[DFT-r2SCAN] As2Mo (space group P63/mmc): density ρ = 7.115 g/cm3, nearest-neighbor distance averaged over all atoms = 2.448 Å, unit-cell edge length a = 3.492 Å, c-axis length = 10.86 Å, average distance from Mo to its 6 nearest neighbors = 2.518 Å
[DFT-PBEsol] Co2PtTi (space group P4/mmm): enthalpy of formation = -0.5 eV/atom
[TASK] GaInSe3 (space group R3m): electron effective mass = 0.17 m0
[DFT-HSE06] SnTe2 (space group P63mc) (remark: doubtful: it includes the strain energy of another functional's geometry): enthalpy of formation = -0.1 eV/atom